{"formula": "LiPO2", "sg": "P21/m, No. 11", "xc": "HSE06+D3", "avg. NN distance at the P site (3 neighbors) [Å]": 1.628}